First-principles data

[B3PW91] CuInSe₂ (P4̄m2): computed lowest direct band-gap energy E_dir = 0.643 eV; vs experiment: CuInSe2 (chalcopyrite, I-42d): band gap 1.05 eV
[DFT (PBEsol)] InNbO₆Sr₂ (Fm3̄m), at 1.5 GPa: computed lowest direct band-gap energy E_dir = 3.668 eV
[HSE06@PBE] tetragonal HfO₂, -1.5% uniaxial strain along [001]: computed lowest direct band-gap energy E_dir = 6.487 eV; vs experiment: unstrained HfO2 (phase not stated): smallest direct gap 5.9 eV
[DFT (PBEsol)] ordered LaI₁.₅Br₁.₅ (P6̄), -1% biaxial strain in the (11-20) plane: computed lowest direct band-gap energy E_dir = 2.551 eV